[HSE] substitutional H on an O site (H_O) in low-density amorphous InGaZnO4 (5.24 g/cm³), mean over 6 sites with 2 Ga + 1 Zn around the site, Fermi level at the conduction band minimum, against ½O2 and ½H2 (remark: a learned potential made the glass; not checked against measurements; some of its traps are shallow in r2SCAN, and may ionise in a larger cell): defect formation energy, q = -1 = 4.52 eV
[r²SCAN molecular dynamics] (101) surface of α-cristobalite (SiO2) with 4.9 F nm⁻², recoil ejection of O from the surface, kick 50° from the outward normal at a random open azimuth to the O atom, which has 2 O-Si bonds to the surface and lies 1.42 Å below the highest atom, 1.63 nm² cell at 0 K, one trajectory after a recoil of 14.05 eV: largest force drawing O back toward the surface = 6.34 eV/Å, O height change z − z0 at the peak restoring force = 0.85 Å, angle between the flight direction and the surface normal as the O comes clear = 43 deg, E_kin,∥(O) on clearing the surface = 0.26 eV, instantaneous kinetic energy of the substrate atoms as the O breaks clear = 3.08 eV, largest slab-atom displacement at the moment the ejected O comes clear = 0.91 Å